DFT results

According to r²SCAN+rVV10, CoNi3Ga4Ge4 (I-42m) has a cell volume per atom of 14 A^3/atom.
According to r²SCAN+D3(BJ), BaCaZnTe3 (Cmcm) has a cell volume per atom of 33 A^3/atom.
At the r²SCAN+SOC level, Mg2ScAu (F-43m) shows a cell volume per atom of 19 A^3/atom.
At the PET-OMAD-S (machine-learned potential) level, BaLaCd2Zn2 (P-3m1) shows a cell volume per atom of 27 A^3/atom.